DFT results

crystal  system  functional  remark  result
clean GaN(000-1)-(2×2) surface with Ga adatoms  reaction GaCl(g) → GaCl* (adsorption of a growth species), 1.05 nm² surface cell  HSE06-D3(BJ)//r2SCAN+rVV10  not checked against measurements; a bond of the slab itself opens; includes a rearrangement of the surface  energy of the adsorbed system relative to the separated surface and adsorbate -2.73 eV
AlMe3 adsorbed on bare anatase TiO2(001)  molecular adsorption, coverage 0.78 nm⁻²  HSE06-D3//r2SCAN+rVV10  not checked against measurements; the real surface's reconstruction is left out; at best metastable, as a reacted form is lower in r2SCAN+rVV10; a bond of the surface opens  adsorption energy with respect to half a free trimethylaluminum dimer -2.21 eV
AlMe3 adsorbed on α-cristobalite SiO2(101) with 4.9 F per nm²  coverage 0.61 per nm², intact  rev-vdW-DF2//r2SCAN+rVV10  not checked against measurements  adsorption energy with respect to half a free trimethylaluminum dimer 0.04 eV
one H2 molecule on free-standing graphene with a single C vacancy  -  r2SCAN+rVV10  r2SCAN+rVV10 missed its lab check on the few such cases measured; the molecule can also react with the sheet  physisorption energy E_phys (negative if exothermic) -0.050 eV
N(ads) on the W (110) facet  1.8 N atoms per nm², energetically preferred site  rev-vdW-DF2  this method missed its lab check on pure metals  adsorption energy for NH₃(g) + * → N* + 3/2 H₂(g) (negative if exothermic) -1.13 eV
one Ar atom on free-standing graphene with a six-atom hole (one ring) whose 6 rim atoms each carry one H  -  RPBE-D3(0) on r2SCAN+rVV10 geometries  r2SCAN+rVV10 missed its lab check on the few such cases measured  physisorption energy E_phys (negative if exothermic) -0.114 eV
AlMe2Cl adsorbed on Si0.5Ge0.5(100)-(2×1), with one Cl on each dimer atom  molecular adsorption, coverage 0.82 nm⁻²  HSE06-D3//r2SCAN+rVV10  not checked against measurements; one random arrangement of the alloy; at best metastable, as a reacted form is lower in r2SCAN+rVV10  energy of adsorption from one-half of an isolated [(CH3)2AlCl]2 molecule 0.13 eV
clean AlN(0001)-(2×2) surface with Al adatoms  reaction InCH3(g) → InCH3* (adsorption of a growth species), 1.00 nm² surface cell  HSE06-D3(BJ)//r2SCAN+rVV10  not checked against measurements  energy of the adsorbed system relative to the separated surface and adsorbate -2.77 eV
AlMe2Cl adsorbed on bare monoclinic HfO2(-111)  molecular adsorption, coverage 0.76 nm⁻²  RPBE-D3//r2SCAN+rVV10  not checked against measurements  energy of adsorption from one-half of an isolated [(CH3)2AlCl]2 molecule -1.74 eV
BH3 adsorbed on amorphous Al2O3 with 7.2 OH per nm²  coverage 0.90 per nm², intact  rev-vdW-DF2//r2SCAN+rVV10  not checked against measurements; one small patch, and a learned potential made the glass; the surface is metastable, as it has a lower form; a bond of the surface opens  E_ads (vs. ½ B₂H₆) -0.54 eV
atomic Si on the Ir(111) surface  1.7 Si atoms/nm², most stable site  RPBE on rescaled rev-vdW-DF2 geometries  the same calculation in rev-vdW-DF2 missed its lab check on pure metals  adsorption energy (Si taken from solid Si, negative if exothermic) -1.24 eV
AlMe3/Si(100)-(2×1):Cl with one Cl on each dimer atom  molecular adsorption, coverage 0.85 nm⁻²  rev-vdW-DF2//r2SCAN+rVV10  not checked against measurements; at best metastable, as a reacted form is lower in r2SCAN+rVV10  adsorption energy with respect to half a free trimethylaluminum dimer 0.10 eV